First-principles data

Task: estimate the TM result for Ru at the vanadium position (Ru_V) in L10 VRh (1 in every 16 substituted) (remark: doubtful: the cells may be in different spin or electronic states, so their differences needn't come from the stated change).
Answer: density of states within about 0.4 eV of the Fermi energy 1.013 states/eV per atom

Task: estimate the HSEsol result for Pb substituting for V in VPd3 (space group Pm-3m) (12.5% Pb) (remark: not the ground state).
Answer: density of states within about 0.4 eV of the Fermi energy 0.421 states/eV per atom, spin polarization around the Fermi energy 26.44 %, total magnetic moment per cell 12.09 Bohr magnetons and maximum local spin moment 2.034 Bohr magnetons

Q: What does SOGGA give for a neutral Ni vacancy (VNi) in RuPtNiAl3 (space group P4mm, #99) (24-atom supercell)?
A: The density of states within about 0.4 eV of the Fermi energy is 0.349 states/eV per atom.

Q: What does SCAN+rVV10 give for a neutral Hf vacancy (VHf) in HfTiSi (space group P31m, #157) (27-atom supercell)?
A: The density of states within about 0.4 eV of the Fermi energy is 0.734 states/eV per atom.